DFT results

Formula & Symmetry & System & Functional & Remark & Smallest-magnitude principal value of the ³³S hyperfine tensor [MHz] & ³³S principal hyperfine coupling constant of intermediate magnitude [MHz] & ³³S A-tensor eigenvalue with the largest absolute value [MHz] \\
\hline
diamond-cubic germanium & Fd$\bar{3}$m, no. 227 & nearest-neighbor S$_{Ge}$–Al$_{Ge}$ pair, at the measured lattice, charge 0, spin 1/2, about C3v symmetry, nucleus: S with 1 Al at 2.41 Å and 3 Ge at 2.51 to 2.52 Å, part of the defect, 2.51 Å from the atom with the most spin & HSE06 & the cell is far too small for this state; sensitive to the k-mesh; the isotropic part lacks core polarization & 268 & 268 & 283 \\